Calculations on an N atom (in C6H16N2Ti; bonded to 2 C and Ti; one of 2 alike) of the adsorbed product of the step O-H* + O-Ti(NEtMe)3* → (O)2Ti(NEtMe)2* + HNEtMe (earlier: Ti(NEtMe)4 binds at O-H and loses NEtMe as HNEtMe) on TiO2(001) (anatase, hydroxylated, terminal OH at 4.7 nm⁻²) (adsorbed at a surface density of 0.78 × 10¹⁴ per cm²) with r²SCAN on r²SCAN+rVV10 geometries (remark: the real surface's full reconstruction is left out; the product may have lower forms) yield a ground-state Bader charge of N of -1.23 e, a Q_Bader of N (final state, incl. core-hole charge) of -1.17 e, a Bader electrons gained by the adsorbate upon core-hole creation (overestimates the charge transfer) of 0.23 and a spread of the N 1s initial-state shifts across like atoms (highest minus lowest) of 0.22 eV.
With r2SCAN, we obtain for zirconium trialuminide (I4/mmm) (D0₂₃ structure, (001)[010] shear, all other stresses relaxed) a stiffness of the softest long-wavelength acoustic mode at a shear strain of 23.4% of 14.6 GPa.
With r²SCAN with a full core hole, we obtain for an O atom (neighbours In at 2.15 Å (which has 5 O), In at 2.21 Å (5 O), In at 2.22 Å (5 O), In at 2.38 Å (6 O); 2.33 Å from the defect) at an O vacancy (charge 0; the missing O was bonded to 2 In and 1 Ga; nearest metals Ga at 1.6 Å, In at 2.0 Å, In at 2.6 Å, In at 3.1 Å and In at 3.4 Å) in amorphous oxide of In and Ga in the atomic ratio 2:1 (smeared by 1 eV, energy axis anchored to the peak position measured for ZnO) (remark: such values missed their lab check; a learned potential made the glass) an O K-edge onset energy (σ = 0.25 Mb) of 531.34 eV, an O K-edge XAS intensity-weighted average energy (IWAE, 528–548 eV) of 537.79 eV, a 1st peak energy in O K-XANES (of 3 peaks) of 533.0 eV, an E_peak (O K-edge XAS, 2nd of 3 peaks) of 538.9 eV and an oxygen K-edge NEXAFS peak position (3rd peak out of 3) of 541.8 eV.
With HSE06, we obtain for the complex formed by a substitutional S impurity at the N site and a substitutional Ca impurity at the Al site (SN–CaAl) in wurtzite aluminum nitride (P6_3mc) (lowest-energy structure taken separately for each charge) (remark: the pair may not be bound; not checked against measurements) a trace of the relaxation volume tensor for q = +2, E_F at the VBM of 24.3 Å^3, a relaxation volume for q = +2, E_F at the CBM of 38.3 Å^3, a slope of defect formation energy vs. (001) biaxial tensile strain, charge state +2, Fermi level at VBM of -336 meV/%, a minimum ∂E_form/∂ε over orientations, uniaxial tension along [100] with lateral relaxation, charge state +2, Fermi level at E_v of -120 meV/% and a max ∂E_form/∂ε for [100] uniaxial stress, tension positive, maximum taken over orientations, charge state q = +2, ε_F = VBM of -119 meV/%.
With PBEsol, we obtain for the band of the O-H stretch of OH bonded to Hf (one mode per cell) at the reacting site before the step OH* + MeSO3H → O3SMe* + H2O on hydroxylated m-HfO2(-111) surface (OH coverage: 2.3 nm⁻² terminal, 2.3 nm⁻² bridging) (slab model with a cell area of 1.3 nm²) (remark: not checked against measurements) an infrared band strength per cell for out-of-plane polarisation of 10 km/mol.
With DD-RSH-CAM, we obtain for an interstitial Ti atom (Ti_i) in silicon carbodiimide nitride (Aea2) (remark: a lower state may be missing; less sure for a partly filled d or f shell; this method missed its lab check) an ε(3+/2+) − E_v of 1.27 eV, an E_c − ε(3+/2+) of 6.19 eV, an ε(2+/+) − E_v of 3.63 eV, an E_c − ε(2+/+) of 3.83 eV, an ε(+/0) − E_v of 4.30 eV and an E_c − ε(+/0) of 3.16 eV.
Calculations on gaseous AlHI (name: hydridoiodoaluminium) with G0W0@ωB97X-D3(BJ)//ωB97X-D3(BJ) (remark: not checked against measurements) yield an E_B of occupied level 1 (numbered from the HOMO, degenerate levels grouped) of 8.2 eV, an E_B of occupied level 2 (numbered from the HOMO, degenerate levels grouped) of 10.1 eV, an E_B of occupied level 3 (numbered from the HOMO, degenerate levels grouped) of 10.2 eV, an E_B of occupied level 4 (numbered from the HOMO, degenerate levels grouped) of 11.1 eV, an E_B of occupied level 5 (numbered from the HOMO, degenerate levels grouped) of 11.6 eV and an E_B of occupied level 6 (numbered from the HOMO, degenerate levels grouped) of 13.6 eV.
Calculations on an O atom (bonded to 1 Ga and 3 Zn at 1.87 to 2.14 Å) in amorphous oxide of Ga and Zn in the atomic ratio 1:1 (undefected host, quenched structure no. 3) with HSE06 on r²SCAN geometries (remark: such values missed their lab check; a learned potential made the glass) yield an oxygen-17 quadrupolar coupling C_Q of 3.02 MHz.
With r2SCAN, we obtain for a Ga atom (bonded to 5 O; 3.66 Å from the defect) at an O vacancy holding one H (charge -1; as H on metal; the missing O was bonded to 3 Ga; nearest metals Ga at 1.5 Å, Ga at 1.5 Å, Ga at 1.8 Å, Ga at 3.3 Å and Ga at 3.5 Å) in amorphous Ga-Zn oxide (Ga:Zn = 5:1) (remark: such values missed their lab check; a learned potential made the glass; metals trap two of the electrons; the sign means little, as η is near 1) a quadrupole interaction constant C_Q of the ⁷¹Ga nucleus of 7.6 MHz and an asymmetry parameter of the nuclear quadrupole interaction of 0.94.
With RPBE//r²SCAN+rVV10, we obtain for the reaction SnCl4(g) → SnCl3* + Cl* (dissociative adsorption) at two top atoms that face each other across a trough (bare Si and bare Si) on otherwise H-passivated Si(110) surface (1.25 nm² simulation cell) (remark: not checked against measurements) a reaction energy from separated reactants to product of -2.04 eV.
Calculations on InGaZnO4 (R3m) with Tl on 11.1% of the Zn sites (1.4×10²¹ cm⁻³) (crystal with Ga and Zn in separate layers, periodic array of neutral dopants, at the undoped r2SCAN lattice, no spin-orbit coupling) with TASK on r²SCAN geometries (remark: not checked against measurements; its carriers are neither clearly free nor bound) yield a total moment μ_tot per dopant of 0.81 μ_B, a magnetic moment of the thallium atom of 0.24 μ_B and a local magnetic moment on the neighbors of Tl of 0.29 μ_B.
With r2SCAN, we obtain for a substitutional Rh impurity at the Ga site (RhGa) in luzonite-type Ga0.75Al0.25As (ordered alloy) (remark: the spin is unsure) an unpaired electron count at charge +2 of 0.0, an unpaired electron count at charge +1 of 1, an unpaired electron count at charge -2 of 2, an on-site magnetic moment of Rh in the +1 charge state, integrated over the PAW sphere of 0.40 μ_B and an on-site magnetic moment of Rh in the -2 charge state, integrated over the PAW sphere of 1.02 μ_B.